DFT results

Within PBE+D3(BJ), a freestanding sheet of CIPSe (P-31c, no. 163) (1L) is found to have an E_vac − E_CBM of 4.39 eV.